Computed values

C interstitial at the asymmetric Σ75 (3 $\bar{4}$ 0)/(2 $\bar{1}$1 10) grain boundary in fcc Cu (misorientation 52.2°), site ranked 2 of 70 from the most stable by a learned potential, 1.04 solute atoms per nm² by r2SCAN (remark: not checked against measurements) -> segregation energy relative to the most stable bulk Cu site (negative = bound) -0.91 eV